DFT results

Calculations on a Ga atom (bonded to 4 O; 2.73 Å from the defect) at interstitial H (charge -1; as a hydroxyl; nearest metals Ga at 2.7 Å, Ga at 2.7 Å, In at 2.8 Å, In at 2.8 Å and Ga at 3.2 Å) in amorphous indium-gallium oxide (3:1 In:Ga) with LAK on r2SCAN geometries (remark: such values missed their lab check; a learned potential made the glass; metals trap two of the electrons, and in HSE06 such forms are almost never as stable as charge +1; includes a lasting rearrangement of the glass) yield a quadrupole coupling C_Q of ⁷¹Ga of -12.5 MHz. With r2SCAN ΔSCF, we obtain for an In-on-Ga substitution next to a Ge-on-Ga substitution ($\mathrm{In_{Ga}}$–$\mathrm{Ge_{Ga}}$) in β-gallia (charge +1, on the Ga site with 4 O at 1.84 to 1.87 Å and the Ga site with 6 O at 1.94 to 2.07 Å, atom: O with 1 Ge at 1.76 Å, 1 Ga at 1.87 Å and 1 In at 2.13 Å, 1.8 Å from the defect) (remark: such values missed their lab check) a core-level O 1s binding-energy shift (relative to the same site in the perfect crystal) of 1.03 eV, a core-level O 1s binding-energy shift (relative to the mean over O's sites in the perfect crystal) of 1.15 eV, an initial-state part of the O 1s shift (relative to the same site in the perfect crystal) of 1.01 eV and a final-state (screening) part of the O 1s shift (relative to the same site in the perfect crystal) of 0.02 eV. With harmonic transition-state theory on rev-vdW-DF2, we obtain for Si$_{2}$H$_{6}$* dissociation to SiH$_{3}$SiH$_{2}$* + H* on the Ru/Si termination of CsCl-type RuSi(110), O-precovered at 13.4 nm⁻² (0.97 nm² surface supercell) (remark: this method missed its lab check on clean surfaces' barriers; the surface itself rearranges; it may split as it lands; the layer has a lower arrangement that the search missed; the saddle has no imaginary mode on a rigid slab; may include a further rebuilding of the surface; DFT didn't follow the whole path) a log10 of the forward rate constant in s⁻¹ (200 °C) of 7.8, a log10 of the forward rate constant in s⁻¹ (300 °C) of 8.3 and a log10 of the forward rate constant in s⁻¹ (400 °C) of 8.7. Calculations on an ordered monolayer of the phosphonic acid C6H7O3P (R-PO(OH)2 → RPO3H* + H*, R = phenyl, H* on a surface anion) on bare tetragonal SrTiO3(001), TiO2-ended (molecular coverage 4.95 nm⁻², 3 per periodic cell) with optB88-vdW on rev-vdW-DF2 geometries (remark: not checked against measurements; not every molecule is bonded to the surface; protons moved, so the layer isn't quite the equation's product) yield a reaction energy per molecule (from the uncoated surface and the gas, negative if favourable) of -2.96 eV. With B3LYP-D4/C-PCM, we obtain for the intermediate in the aqueous oxidation of the Si-Si bond of SiH3-SiH3 (a cluster model of silicon) by HO2⁻ (1 further explicit water, etchant at 1 mol/L, multistep oxidation; at this point: with the bond whole) a Si-Si distance (bond to the leaving group) of 2.351 Å. With RPBE on r2SCAN geometries, we obtain for the recoil ejection of AlF from the surface of fluorinated α-Al2O3(0001), with 15.3 bridging F per nm², then modified (O replaced by 2 F: 0.7 per nm²) (kick along the outward normal to the group AlF as a whole with ligands that it shared with its neighbours, which has 2 Al-O, 3 Al-F and 1 F-Al bonds to the surface and whose Al lies 3.50 Å below the highest atom, 1.37 nm² cell at 0 K) (remark: not checked against measurements) a frozen-atom removal energy (to take neutral AlF far away with every atom frozen) of 11.92 eV. Calculations on an F atom (in F5W; bonded to W; accepting an H bond from O; one of 4 alike) of the adsorbed product of the step O-H* + WF6 → O-WF5* + HF on wurtzite ZnO(10-10) hydroxylated to 3.0 terminal and 3.0 bridging OH plus 3.0 adsorbed H$_{2}$O per nm² (θ = 0.75 nm⁻²) with r2SCAN ΔSCF on r2SCAN+rVV10 geometries (remark: not checked against measurements; the product may have lower forms) yield an initial-state part of the F 1s shift (relative to F bonded to W in gaseous WF6) of -1.68 eV. Calculations on the reaction Hf* + 4 Cl* + SMe2(g) → Hf vacancy + HfCl4(SMe2)(g) at a top Hf atom (originally bonded to 4 O and 3 Cl) on chlorinated monoclinic HfO2(-111), with 9.2 Cl per nm² (1.31 nm² cell) with rev-vdW-DF2//r2SCAN+rVV10 (remark: not checked against measurements; includes the strain of a crowded layer; may include a rearrangement of the surface) yield an overall reaction energy per atom removed of 0.05 eV. With DFT-HSE06, we obtain for a Nb-on-Sn substitution next to an In-on-Sn substitution ($\mathrm{Nb_{Sn}}$–$\mathrm{In_{Sn}}$) in cassiterite (tin(IV) oxide) (lowest-energy configuration for each charge state) (remark: not checked against measurements) a lowest principal value of the elastic dipole (positive if it expands the crystal) (charge 0) of 1.7 eV, a middle principal value of the elastic dipole (positive if it expands the crystal) (charge 0) of 1.8 eV and a highest principal value of the elastic dipole (positive if it expands the crystal) (charge 0) of 3.5 eV. With harmonic transition-state theory on optB88-vdW//rev-vdW-DF2, we obtain for the splitting of surface-bound CH$_{3}$CH$_{2}$I into surface-bound CH$_{2}$CH$_{2}$I and H on the rhodium (111) surface already carrying 1.9 cyclopentadienyl ligands per square nanometer (1.57 nm² surface supercell) (remark: the same calculation in rev-vdW-DF2 missed its lab check on clean surfaces' barriers; an adsorbed state may be short-lived; only an estimate, as no saddle converged; further bonds break past the saddle) a log10 of the backward rate constant in s⁻¹ (300 °C, per site at unit coverages) of 7.1. Calculations on an In atom (bonded to 5 O; 3.78 Å from the defect) at an O vacancy (charge +2; the missing O was bonded to 2 In and 1 Ga; nearest metals Ga at 2.1 Å, In at 2.2 Å, In at 2.3 Å, In at 3.1 Å and Zn at 3.4 Å) in amorphous In-Ga-Zn oxide (In:Ga:Zn = 3:1:1) with DFT-r2SCAN (remark: not checked against measurements; a learned potential made the glass; without the cell's charged background, about 0.2 eV higher per unit of positive charge; with the core hole its sign may differ) yield an initial-state In 1s binding-energy shift (relative to its element's mean in the defect-free film) of -0.27 eV and an initial-state In 1s binding-energy shift (relative to the same atom without the defect) of -0.05 eV. Calculations on a surface Zr atom (bonded to 6 O, and to C of the adsorbate; 1.6 Å below the adsorbate-free surface's top heavy atom) beside intact adsorbed hexafluorobutadiene on (-111)-oriented monoclinic ZrO$_{2}$ after surface hydroxylation (4.5 × 10¹⁴ OH/cm² in bridging sites) (θ = 0.75 nm⁻²) with PBEsol ΔSCF on r2SCAN+rVV10 geometries (remark: its lab check passed, but had no case like this; its calibration, in a metal, may not carry over; less sure for a transition metal in a compound) yield a core-level Zr 3d5/2 binding energy (from the vacuum level of the adsorbate-free surface, calibrated to one measured line) of 185.35 eV. Calculations on an O atom (bonded to 4 In; 3.93 Å from the defect) at interstitial H (charge -1; as a hydroxyl; nearest metals In at 2.5 Å, In at 2.6 Å, In at 2.7 Å, In at 2.8 Å and In at 2.9 Å) in amorphous In2O3 with DFT-r2SCAN (remark: such values missed their lab check; a learned potential made the glass; it may ionize in a larger cell; metals trap two of the electrons, and in HSE06 such forms are almost never as stable as charge +1; includes a lasting rearrangement of the glass) yield a quadrupole coupling C_Q of ¹⁷O of 1.58 MHz and a field-gradient asymmetry η of 0.53. With r2SCAN on r2SCAN+rVV10 geometries, we obtain for a Zr atom (bonded to 4 N, and to 2 Ru of the surface) of intact adsorbed Zr(NEtMe)4 on bare Ru(0001) slab (θ = 0.63 nm⁻²) a Bader charge of Zr (ground state) of 2.18 e, a Bader charge of Zr (with the core hole, counting its charge) of 1.91 e and an adsorbate's gain of Bader electrons with the core hole (which overstates the charge transfer) of 1.02. With RPBE//rev-vdW-DF2, we obtain for CH$_{3}$I* → CH$_{3}$* + I* on η2-CuAl(001) (Al/Cu-terminated, axis convention b < c < a) (remark: not checked against measurements) a reaction energy (each species adsorbed separately) of -1.91 eV. With HSE06 on r2SCAN geometries, we obtain for an O atom (bonded to 1 Ga and 3 Zn; 3.99 Å from the defect) at an O vacancy with one H 2.6 Å away (charge -1; as H on metal; the missing O was bonded to 4 Zn; the metals nearest to the vacant site are Zn at 1.5 Å, Zn at 1.6 Å, Zn at 1.8 Å, Zn at 2.1 Å and Zn at 3.5 Å) in amorphous Ga-Zn oxide (Ga:Zn = 1:2) (remark: such values missed their lab check; a learned potential made the glass; metals trap two of the electrons, and in HSE06 such forms are almost never as stable as charge +1) a quadrupole coupling C_Q of ¹⁷O of -2.57 MHz.